Formula & Symmetry & Functional & Formation energy [eV/atom] \\
\hline
TlCdFBr2 & P21/m, No. 11 & vdW-DF-cx & -1.48 \\